Computed values

Nb4Bi5AgO18 [#8] by r²SCAN+D4 → formation energy -2.14 eV/atom
Zn7Sb2O12 [#15] by DFT (r2SCAN) → formation energy -1.61 eV/atom
HgZr [#123] by r²SCAN+rVV10 → formation energy -0.28 eV/atom
Al7ScAg8O16 [#1] by DFT (r2SCAN) → formation energy -2.11 eV/atom
CdPt5 [#123] by DFT (r2SCAN) → formation energy -0.12 eV/atom
Sr2TmTaO6 [P21/c] by DFT (r2SCAN) → formation energy -3.52 eV/atom
Mo10Na6O33 [#2] by r²SCAN0 → formation energy -2.07 eV/atom
WTe2 [#31] by r²SCAN+rVV10 → formation energy -0.12 eV/atom [measured: formation enthalpy -38 kJ/mol (single crystal, 298.15 K, fluorine combustion calorimetry)]